Task: estimate the rev-vdW-DF2 result for the reaction MoH2Cp2* → MoH2(cyclo[CCHCHCHCH])(Cp)* + H* on Mo(111) (remark: this method missed its lab check; it probably has a faster way to split; only an estimate, as no saddle converged; further bonds break past the saddle).
Answer: energy of the transition state relative to the gas-phase reactant -3.99 eV

Task: estimate the r²SCAN+rVV10//rev-vdW-DF2 result for the decomposition of surface-bound HCHO to surface-bound HCO and H on Ru(0001) with 11.8 coadsorbed O atoms per nm² (1.02 nm² cell) (remark: the same calculation in rev-vdW-DF2 missed its lab check on clean surfaces' barriers; the barrier may be too high, as the path starts above the reactants' lowest state; any barrier to entering the layer is left out).
Answer: energy of the transition state relative to the gas-phase reactant -0.15 eV